Simulation summary

formula	space group	system	method	surface energy [J/m2]
monazite-type lanthanum orthoarsenate(011) surface	P2$_{1}$/c	-	DFT-r2SCAN	0.56
Mn3Ni5	Cmmm	(010) surface	DFT-r2SCAN	2.32
SrAg4Cd	P-6m2	(11-21) surface	DFT-r2SCAN	0.77
GePtSc(100) surface	Pnma	-	DFT-r2SCAN	1.51
Ta2W5	R-3m	(10-17) surface	DFT-r2SCAN	3.35
La4S3	I-43d	(321) surface	DFT-r2SCAN	0.94
Hg2ZnS3	Cc	(22-1) surface	DFT-r2SCAN	0.38
L12 Mn3Ir	Pm-3m	(100) surface	DFT-r2SCAN	2.23
Ge$_{10}$Rh$_{4}$Tm$_{5}$(001) surface	P4/mbm	-	DFT-r2SCAN	1.50
As$_{2}$Ba$_{2}$Ge(001) surface	P2$_{1}$/c	-	DFT-r2SCAN	0.51
Ba2YIrO6	Fm-3m	(111) surface	DFT-r2SCAN	1.52
V6C2N	P-31m	(2-1-11) surface	DFT-r2SCAN	2.76